* Mg2CuNiGe2 (Ibam): r2SCAN+rVV10 average DOS within approximately ±0.4 eV of the Fermi level 0.429 states/eV per atom
* Sr3Ga2As4 (C2/m): HSE06 average DOS within approximately ±0.4 eV of the Fermi level 0.029 states/eV per atom
* PtIn6 (P4/mmm): HSE06 average DOS within approximately ±0.4 eV of the Fermi level 0.417 states/eV per atom
* Ti3NiS6 (R-3), Pt_{Ti} center (site 2 of 2), Pt doping level: 16.7%: GFN1-xTB (tight binding) average DOS within approximately ±0.4 eV of the Fermi level 1.710 states/eV per atom
* Zr6FeGa2 (P-62m): r2SCAN-L average DOS within approximately ±0.4 eV of the Fermi level 1.089 states/eV per atom
* AgCu2SbTe4 (I-42m), neutral Vac_{Sb} center, supercell of 40 atoms: HSE06 average DOS within approximately ±0.4 eV of the Fermi level 0.328 states/eV per atom
* Ti5Te8 (C2/m), neutral Vac_{Te} center (site 1 of 3), supercell of 26 atoms: r2SCAN+SOC average DOS within approximately ±0.4 eV of the Fermi level 0.857 states/eV per atom
* TiCu7Au2 (C2/m): SG4 average DOS within approximately ±0.4 eV of the Fermi level 0.467 states/eV per atom
* MoVS3Se (P1), Nb substituting for Mo (next to 4 S and 2 Se), 1 in 4: vdW-DF average DOS within approximately ±0.4 eV of the Fermi level 0.602 states/eV per atom, spin polarisation near the Fermi level -4.47 %, net magnetic moment of the simulation cell (spin only) 1.629 μ_B, maximum atom-resolved spin moment 0.510 μ_B
* BaPt4In (F-43m), neutral Vac_{In} center, supercell of 24 atoms: HSE06 average DOS within approximately ±0.4 eV of the Fermi level 0.319 states/eV per atom
* Y5Zn2Bi (I4/mcm): PBEsol average DOS within approximately ±0.4 eV of the Fermi level 0.946 states/eV per atom
* Ti2Zn5Sn (Pbam): GAM average DOS within approximately ±0.4 eV of the Fermi level 0.440 states/eV per atom